Q: What does scalar-relativistic r2SCAN give for the Cs + W system (two neutral atoms in free space) (lowest electronic state found, spin-unrestricted)?
A: The ⟨S²⟩(R = 2.6 Å) is 8.82 and the ⟨S²⟩(R = 2.8 Å) is 8.83.